Calculations on AlMe2Cl adsorbed on hydroxylated rutile SnO2(110), with 4.7 terminal OH and 4.7 bridging OH per nm² (coverage 0.78 per nm², intact) with HSE06-D3//r²SCAN+rVV10 (remark: not checked against measurements; depends on the slab's thickness; at best metastable, as a reacted form is lower in r2SCAN+rVV10; a bond of the surface opens) yield an adsorption energy relative to half a free dimethylaluminium chloride molecule, [AlMe2Cl]2 of -1.26 eV.